First-principles data

Q: What does RPBE ΔSCF on r2SCAN+rVV10 geometries give for a surface Ru atom (bonded to 9 Ru, and to Cl of the adsorbate; 1.2 Å below the adsorbate-free surface's top heavy atom; one of 3 alike) beside intact adsorbed Si2Cl6 on Ru(0001), with a quarter layer of O in hcp hollows (2×2) (coverage 0.99 per nm²) (remark: its lab check passed, but had no case like this; at best metastable, as a reacted form is lower)?
A: The Ru 3d5/2 core-level binding energy relative to EF (calibrated against one experimental peak) is 279.72 eV and the Ru 3d5/2 binding energy shift relative to the substrate peak is -0.27 eV.